hybrid DFT (HSE06) run on c-In2O3, Y incorporated on the In sublattice (YIn), C2-symmetric In site, charge +2 finished: on-site IFC of Y (softest axis) = 15.9 eV/Å², on-site IFC of Y (intermediate axis) = 20.9 eV/Å², maximum principal value of the onsite force-constant tensor Φ_ii of the yttrium atom = 25.0 eV/Å²